According to r2SCAN meta-GGA, a neutral vacancy on the Ir sublattice (VIr) in Ca2Ir2Si (C2/c) (Ir-rich) has an unrelaxed E_form of 2.83 eV and a change in total magnetic moment of 0.0 Bohr magnetons.
According to r2SCAN meta-GGA, a neutral vacancy on the Ni sublattice (VNi) in gamma-ZrNiH3 (Ni-rich) has an unrelaxed E_form of 1.38 eV and a change in total magnetic moment of 0.0 Bohr magnetons.
At the r2SCAN meta-GGA level, a neutral vacancy on the Pt sublattice (VPt) in HfPtSi (Pnma) (Pt-rich) shows an unrelaxed E_form of 3.28 eV and a change in total magnetic moment of 0.0 Bohr magnetons.
According to r2SCAN meta-GGA, a neutral vacancy on the B sublattice (VB) in HfB12 (Fm-3m) (B-rich) has an unrelaxed E_form of 3.58 eV.
At the r2SCAN meta-GGA level, a neutral vacancy on the Ti sublattice (VTi) in Ti5Se8 (C2/m) (2a site (0, 0, 0), Ti-rich conditions) shows an unrelaxed E_form of 2.50 eV and a change in total magnetic moment of 1.1 Bohr magnetons.
At the r2SCAN meta-GGA level, a neutral vacancy on the Li sublattice (VLi) in LiNbO2 (P63/mmc) (Li-rich) shows an unrelaxed E_form of 2.56 eV.
According to r2SCAN meta-GGA, a neutral vacancy on the W sublattice (VW) in WAl4 (Cm) (4b site (0.16, 0.36, 0.66), under W-rich conditions) has an unrelaxed E_form of 2.49 eV and a change in total magnetic moment of 0.0 Bohr magnetons.
According to r2SCAN meta-GGA, a neutral vacancy on the Mo sublattice (VMo) in Bi2MoO6 (Pca21) (Mo-rich) has an unrelaxed E_form of 17.55 eV and a change in total magnetic moment of 0.0 Bohr magnetons.
According to r2SCAN meta-GGA, a neutral Mn vacancy in L12 Mn3Ir (Pm-3m) (Mn-rich) has an unrelaxed E_form of 2.23 eV and a change in total magnetic moment of -3.5 Bohr magnetons.
According to r2SCAN meta-GGA, a neutral vacancy on the Bi sublattice (VBi) in BiIrS (P213) (Bi-rich) (remark: ends as S on Bi's site beside a vacancy of S) has an unrelaxed E_form of 4.34 eV.
According to r2SCAN meta-GGA, a neutral vacancy on the B sublattice (v_{B}) in CrB-type VB (B-rich) has an unrelaxed E_form of 3.38 eV and a change in total magnetic moment of 0.0 Bohr magnetons.
At the r2SCAN meta-GGA level, a neutral vacancy on the O sublattice (VO) in Bi4Si3O12 (I-43d) (O-rich) shows an unrelaxed E_form of 5.51 eV and a change in total magnetic moment of 0.0 Bohr magnetons.